When BiSbTe3 in R3m, no. 160 (under 1.5 GPa pressure) is calculated with HSEsol, the computed E_g (direct) is 0.221 eV. We ran HSE03 on HfGeSi2O8 in I-4m2, no. 119 and found that its computed E_g (direct) is 2.672 eV. When B1 neodymium monosulfide (uniaxial strain ∥ [001]: +2.4%) is calculated with CHGNet 0.3.0 (machine-learned potential) (remark: without LO-TO splitting), the top zone-centre optical mode is 180 cm^-1. We ran DFT-PBE on ZrTi5N6 in C2/m, no. 12 (+2% (001) biaxial strain, out-of-plane dimension fixed) and found that its computed E_gap is 0.00 eV.